With PET-OMat-S (machine-learned potential), we obtain for Ni4AlAs3 (P-6m2) a volume per atom of 14.2 Å^3/atom.
Calculations on Zn$_{2}$HfO$_{4}$ (No. 12) (ε$_{biax}$ = -0.5% in the (010) plane) with r²SCAN yield a volume per atom of 12.6 Å^3/atom.